Simulation summary

silicon-I, Sc interstitial defect (Scᵢ), charge +1, spin 1, about C3v symmetry, nucleus: Si with 4 Si at 2.32 to 2.49 Å and 1 Sc at 2.51 Å, 2.51 Å from the atom with the most spin, mean of 3 alike | DD-PBE0 on HSE06 geometries (remark: the ground state is unsure) | site spin magnetisation (Voronoi-cell integration) 0.043 electrons